| formula | space group | method | remark | result |
|---|---|---|---|---|
| Y2Zn6In | P-3m1 | PET-MAD-S 1.6 (machine-learned potential) | without LO-TO splitting | top optical phonon 202 cm⁻¹ |
| La6P2SeS3 | C2 | r2SCAN | - | density of states within about 0.4 eV of the Fermi level 0.452 states/eV per atom; highest zone-centre vibration of the computed cell 271.9 cm⁻¹; energy of mixing from La3PSe2 and La3PS2 in the Immm structure 2.877 meV/atom |
| Mg2Cd2STe3 | Cm | HSE06 | - | computed smallest direct gap 2.055 eV |
| monoclinic AuGaS<sub>2</sub> | Cc | r2SCAN | - | volume 21.9 Å³ per atom |